crystal & symmetry & case & method & remark & E_f [eV per atom] \\
\hline
PtNa4O4 & I4/m & - & MACE-MPA-0 (machine-learned potential) & - & -1.3 \\
Mo2SeTe3 & C2/m & sheet, 1 layer & r²SCAN & doubtful: it includes the strain energy of another functional's geometry & -0.4 \\
In5YCa4 & P4/mmm & - & GGA-PBEsol & - & -0.5 \\
Ta10Ge7 & P-31m & - & r²SCAN+rVV10+SOC & doubtful: it includes the strain energy of another functional's geometry & -0.4 \\
B2PAs & I-42d & - & r²SCAN & - & -0.3 \\
Zr2Sn3S5Se5 & Cm & - & rVV10 & - & -0.8 \\
CoB & Pnma & - & optPBE-vdW & - & -0.4 \\
HgKSe & C2/m & - & LDA & doubtful: it includes the strain energy of another functional's geometry & -0.7 \\
Rh2Cr & Cmcm & - & r²SCAN-L & doubtful: it includes the strain energy of another functional's geometry & 0.0 \\
ZnCa4Ba & P4/mmm & - & PET-OMAD-S (machine-learned potential) & - & -0.1 \\
Al3Ag4 & C2/m & - & r²SCAN & - & 0.0 \\
In2Hf & Cmmm & - & AM05 & doubtful: it includes the strain energy of another functional's geometry & -0.2 \\
K2ScSbTe4 & P2/m & - & PET-OMAD-S+D3(BJ) (machine-learned potential) & - & -0.9 \\
NbCs2Cl4I2 & I4/mmm & - & r²SCAN & - & -1.7 \\
Cu10Ag4PtNi & Pm & - & GGA-PBEsol & - & 0.1 \\
GaInHf4N2 & P-6m2 & - & optB88-vdW & doubtful: it includes the strain energy of another functional's geometry & -1.3 \\
Bi2In4Ba & P42/mnm & - & LDA & doubtful: it includes the strain energy of another functional's geometry & -0.2 \\
Ni3Cr3Ca2SrP6 & F222 & - & WC & doubtful: it includes the strain energy of another functional's geometry & -0.8 \\
PdNi3Co12 & P-6m2 & - & HSE & doubtful: it includes the strain energy of another functional's geometry & 0.0 \\
GaIrO4 & I41md & - & GGA-PBEsol & - & -1.3 \\
Sr4Pd4Au4As4Bi3Sb & I4mm & - & SevenNet-0 (machine-learned potential) & - & -0.6 \\
Mg4In3Ga & P4/mmm & - & r²SCAN+rVV10 & - & -0.1 \\
IrHf2Si2 & Immm & - & r²SCAN & - & -1.0 \\
Ni5ZrSc4 & P4/mmm & - & HSE & doubtful: it includes the strain energy of another functional's geometry & -0.5 \\
SnCs2Br4I2 & I4/mmm & - & r²SCAN & - & -1.5 \\
Hf3ZrIn3 & P63/m & - & GGA-PBEsol & - & -0.2 \\
Sc2Ge & P4/nmm & - & HSE & doubtful: it includes the strain energy of another functional's geometry & -0.8 \\
Mg6SeSTe4 & Cm & - & PET-OMat-S+D3(BJ) (machine-learned potential) & - & -1.0 \\
barytocalcite CaBaC2O6 & - & - & HSE & - & -2.4 \\
LaCu2 & I41/amd & - & SG4 & doubtful: it includes the strain energy of another functional's geometry & -0.1 \\
PdPt2B & Cmcm & - & TM & doubtful: it includes the strain energy of another functional's geometry & -0.2 \\
Pd5Y2Si2 & P4/mmm & - & r²SCAN+SOC & - & -1.0 \\